Simulation summary

At the r2SCAN level, ErIrSn (P-62m) shows a reflectivity (450 nm) of 48 %, a reflectivity (550 nm) of 43 %, a reflectivity (633 nm) of 40 % and a reflectivity (650 nm) of 40 %.